Computed values

Calculations on PdPtNi₂Si₄ [P1] (ordered P1 structure with 33% unlike-atom pairs) with r2SCAN yield a cell volume per atom of 13 Å³ per atom.